Simulation summary

Task: estimate the optB88-vdW on rev-vdW-DF2 geometries result for an ordered monolayer of the thiol C6H6S (R-SH → RS* + H*, R = phenyl, H* on a surface anion) on bare ZnO(10-10) in the wurtzite structure (2.39 molecules per nm², 2 per cell) (remark: this kind of calculation missed its lab check; such changes were mostly too negative).
Answer: change in work function after coating, taken as the vacuum-level step with band bending neglected -0.43 eV